DFT results

CH2CH* → C2H2* + H* on Si/Ti-terminated Ti5Si3(0001)
functional: RPBE//rev-vdW-DF2
remark: the program warned about an electronic state; no saddle, as the path falls straight to the products; the top lies below the separated reactants or products
proposed-path barrier height above the adsorbed initial state: -0.04 eV

the reaction MoO2F2* → MoO2F* + F* on Mo(110) precovered with 10.7 Si per nm², 1.12 nm² cell
functional: RPBE//rev-vdW-DF2
remark: the surface itself rearranges; an adsorbed state may be short-lived; no saddle, as the path falls straight to the products; the top lies below the separated reactants or products
proposed-path barrier height above the adsorbed initial state: -0.05 eV

dissociation of adsorbed RuCl4 into RuCl3* and Cl* on the Ru/Si-terminated (110) surface of CsCl-type RuSi at an extra Si precoverage of 14.4 nm⁻², surface cell area 0.97 nm²
functional: r²SCAN+rVV10//rev-vdW-DF2
remark: the same calculation in rev-vdW-DF2 missed its lab check on clean surfaces' barriers; no saddle was found on the path; may be bound too weakly, as this method favours another spin; further bonds break past the saddle
proposed-path barrier height above the adsorbed initial state: 2.88 eV
peak energy of the proposed reaction pathway with respect to the gaseous reactant: -1.29 eV

reaction Rh(acac)(cod)* → Rh(cod)* + acac* on Rh(211) precovered with 5.6 Al per nm², 1.78 nm² cell, acac: acetylacetonate, cod: 1,5-cyclooctadiene
functional: RPBE//rev-vdW-DF2
remark: it may split as it lands; no saddle was found on the path
proposed-path barrier height above the adsorbed initial state: 0.00 eV

dissociation of adsorbed Si2H6 into 2 adsorbed SiH3 on the Si-terminated TaSi2(10-12) surface precovered with 6.5 I per nm², surface cell area 1.53 nm²
functional: RPBE//rev-vdW-DF2
remark: the surface itself rearranges; an adsorbed state may be short-lived; the layer rearranges into a higher form than its reference, and a lower one may exist; the search may have missed a lower arrangement of the layer; no saddle, and the path may rise further; the reactant is unbound in this method, so this means little
proposed-path barrier height above the adsorbed initial state: 2.81 eV

decomposition of SiHCl2* into SiHCl* and Cl* over Si/Ti-terminated TiSi2(131) in the C54 phase (lattice constants ordered a < b < c)
functional: r²SCAN+rVV10//rev-vdW-DF2
remark: the same calculation in rev-vdW-DF2 missed its lab check; no saddle, as the path falls straight to the products; the top lies below the separated reactants or products
proposed-path barrier height above the adsorbed initial state: -0.23 eV

decomposition of SiH2I2* to SiHI2* + H* over silicon-terminated CoSi2(111) with preadsorbed cobalt (5.4 atoms/nm²), surface cell area 1.12 nm²
functional: r²SCAN+rVV10//rev-vdW-DF2
remark: the same calculation in rev-vdW-DF2 missed its lab check on clean surfaces' barriers; may include the slab's own magnetism; an adsorbed state may be short-lived; it may split as it lands; no saddle was found on the path
proposed-path barrier height above the adsorbed initial state: 0.15 eV

the reaction AlH3(N(CH3)3)* → AlH3* + N(CH3)3* on Al-terminated γ-TiAl(110) precovered with 3.7 N(CH3)2 per nm², 1.37 nm² cell
functional: RPBE//rev-vdW-DF2
remark: the layer rearranges into a higher form than its reference, and a lower one may exist; an adsorbed state may be short-lived; the barrier may be far too high, as the path may not begin at the reactant's lowest pose; the barrier may be far too high, as the top wasn't joined to the reactant; no saddle, as the path falls straight to the products; the reactant is unbound in this method, so this means little
proposed-path barrier height above the adsorbed initial state: 0.24 eV

the reaction AlHCl2* → AlCl2* + H* on Co(0001)
functional: rev-vdW-DF2
remark: this method missed its lab check; a bond is so stretched that an adsorbate may be little more than its pieces; no saddle, as the path falls straight to the products; the top lies below the separated reactants or products
proposed-path barrier height above the adsorbed initial state: -0.07 eV

H2(a) → 2 H(a) over Ir(111) predosed with Cl to 7.8 atoms/nm², surface cell area 1.03 nm²
functional: rev-vdW-DF2
remark: this method missed its lab check on clean surfaces' barriers; the search may have missed a lower arrangement of the layer; no saddle was found on the path
proposed-path barrier height above the adsorbed initial state: 0.15 eV
maximum energy along the proposed path relative to the separately adsorbed products: 0.27 eV
peak energy of the proposed reaction pathway with respect to the gaseous reactant: -0.06 eV

elementary step Mo(NH3)I3* → MoI3* + NH3* on the Mo/N termination of β-Mo2N(001)
functional: RPBE//rev-vdW-DF2
remark: close to its periodic image, so may depend on the cell's size; no saddle, as the path falls straight to the products; further bonds break past the saddle
proposed-path barrier height above the adsorbed initial state: 0.10 eV

H loss from adsorbed HCOOH to give COOH* and H* on Ru(10-15) after preadsorption of 1.8 C5H5 per nm², surface cell area 1.69 nm²
functional: r²SCAN+rVV10//rev-vdW-DF2
remark: the same calculation in rev-vdW-DF2 missed its lab check on clean surfaces' barriers; no saddle, as the path falls straight to the products
proposed-path barrier height above the adsorbed initial state: 0.01 eV
maximum energy along the proposed path relative to the separately adsorbed products: 0.88 eV